Simulation summary

Crystal	Space group	Functional	Enthalpy of formation [eV per atom]
monoclinic Mo₄Mn₅CrFe₂	C2/m	SOGGA	-0.08